First-principles data

When NO on Rh(111) precovered with C5HF6O2 (hfac) at 1.3 per nm² (1.57 nm² cell, hfac: hexafluoroacetylacetonate) is calculated with rev-vdW-DF2 (remark: this method missed its lab check on clean surfaces; the clean surface's cell may differ in width), the adsorption energy difference from the bare surface (positive if weaker) is 0.03 eV.

When MoO2Br2 adsorbed on Mo(321) precovered with 7.2 CH3 per nm² (1.11 nm² cell) is calculated with optB88-vdW//rev-vdW-DF2 (remark: the same calculation in rev-vdW-DF2 missed its lab check on clean surfaces; the layer rearranges into a higher form than its reference, and a lower one may exist; an adsorbed state may be short-lived; it may split as it lands; the search may have missed a lower arrangement of the layer), the adsorption energy difference from the bare surface (positive if weaker) is 2.89 eV.

We ran r²SCAN+rVV10//rev-vdW-DF2 on CH3CH2O on Ru(0001) with 1.3 DMBD nm⁻² preadsorbed (1.59 nm² cell, dmbd: 2,3-dimethylbutadiene) (remark: the same calculation in rev-vdW-DF2 missed its lab check on clean surfaces; the clean surface's cell may differ in width) and found that its adsorption energy difference from the bare surface (positive if weaker) is 0.15 eV.

When SiHCl2 adsorbed on Co/Si-terminated CoSi(100) precovered with 1.9 (Cp) per nm² (1.56 nm² cell) is calculated with optB88-vdW//rev-vdW-DF2 (remark: the same calculation in rev-vdW-DF2 missed its lab check on clean surfaces; the clean surface's cell may differ in width), the adsorption energy difference from the bare surface (positive if weaker) is -0.16 eV.